Calculated properties

HSE06+D3(BJ) run on laitakarite (Bi₄Se₃), +2.4% uniaxial strain along [11-20], other dimensions held finished: ΔE vs. the undeformed cell = 4.790 meV atom⁻¹, uniaxial stress σ (positive in tension) = 2.175 GPa
vdW-DF3-opt1 run on SrSb₄O₆Br₂ (I4/mmm, no. 139), +0.75% biaxial strain in the (001) plane finished: ΔE vs. the undeformed cell = 1.036 meV atom⁻¹, average of the two in-plane principal stresses (tension taken as positive) = 1.350 GPa
MEAM (force field) run on Co₃Al₄ (I4/mmm, no. 139), +0.75% biaxial strain in the (001) plane (remark: doubtful: it relaxed to a cell whose proportions differ from the given one's by over 8%) finished: ΔE vs. the undeformed cell = 1.011 meV atom⁻¹, average of the two in-plane principal stresses (tension taken as positive) = 1.709 GPa
MACE-MPA-0 (machine-learned potential) run on Ag8In3 (C2/m), +3.6% shear strain between [100] and [010] finished: ΔE vs. the undeformed cell = 2.297 meV atom⁻¹, shearing stress (τ) = 1.071 GPa